Computed values

Within ωB97M-V/SMD//B3LYP-D4, the first transition state of Ga-As bond breaking in the aqueous etching of GaAs by HF (modeled with the Ga(OH)2(H2O)-AsH2 cluster) (6 further explicit waters, etchant at 1 mol/L, a path on which the metal first binds the new group; at this point: Ga-F forms) is found to have a Ga–As(leaving group) Wiberg bond index of 0.98, an IAO charge on the central Ga atom of 1.05 e, an intrinsic atomic orbital (IAO) charge of the departing arsenic of -0.12 e and a Wiberg index of the developing Ga···F bond of 0.20.